First-principles data

crystal, space group, case, functional, calculated smallest direct gap [eV]
ThSrCl6, R-3, -, DFT-HSE06, 6.659
GaNbO4, I-4, "+2% uniaxial strain along [110], other dimensions held", DFT-HSE06, 6.510
Na2RbKS2, P4mm, -, WC, 2.462
Ga2AlP2Sb, Cm, "+2% biaxial strain in (100), no Poisson relaxation", TPSSh, 1.549